DFT results

With DFT (PBE), we obtain for substitutional Al on the Si site (AlSi) (next to 1 Mo, 5 Si and 4 W) in ordered W₀.₇₅Mo₀.₂₅Si₂ (No. 47) (1 in 16) a substitution energy of 0.12 eV. With DFT (PBEsol), we obtain for O substituting for N (site 3 of 8) in GeSi5N8 (Pm) (1 in 16) a substitution energy of 0.19 eV. With DFT (PBE), we obtain for substitutional Ga on the In site (GaIn) (6-fold site) in shandite-type In₂Ni₃S₂ (1 in 8) a substitution energy of 0.18 eV. With r²SCAN+D3(BJ), we obtain for substitutional Cl on the Te site (ClTe) (next to 1 Hf and 2 Ti) in ordered Hf₀.₅Ti₀.₅SeTe (No. 6) (1 in 8) a substitution energy of -1.39 eV. With MACE-MPA-0 (machine-learned potential), we obtain for substitutional Sn on the Sb site (SnSb) (site 2 of 3) in GeBiSb₃Se₇ (No. 156) (1 in 12) (remark: doubtful: it includes the strain energy of another functional's geometry) a substitution energy of -0.22 eV. With rev-vdW-DF2, we obtain for substitutional Cd on the Al site (CdAl) in Al₃Lu (No. 194) (1 in 18) (remark: doubtful: it includes the strain energy of another functional's geometry) a substitution energy of 0.54 eV. Calculations on Ag substituting for Au (site 1 of 2) in AuSn2In2 (C2) (1 in 6) with DFT (PBEsol) yield a substitution energy of 0.56 eV. With DFT (PBE), we obtain for substitutional Hf on the Zr site (HfZr) in Zr₂CSe (No. 166) (1 in 14) a substitution energy of 0.01 eV. Calculations on Cl substituting for S (site 2 of 2) in Cd3S2Se (P3m1) (1 in 8) with DFT (PBEsol) yield a substitution energy of 0.41 eV. With DFT (PBEsol), we obtain for substitutional Ni on the Co site (NiCo) (site 4 of 4) in ordered CoGe₀.₁₂₅Si₀.₈₇₅ (No. 146) (1 in 16) a substitution energy of 0.18 eV. Calculations on substitutional S on the Se site (SSe) in cubic palladium diselenide (1 in 16) with DFT (PBE) yield a substitution energy of 0.18 eV. With LAK, we obtain for Cl substituting for S (next to 5 Zr) in HfZr3Si4S4 (I4mm) (1 in 8) (remark: doubtful: it includes the strain energy of another functional's geometry) a substitution energy of 0.67 eV.